First-principles data

Crystal, Space group, Method, N(E) within ~0.4 eV of EF [states/eV per atom]
Ti2Hf3N5, C2/m, r2SCAN, 0.380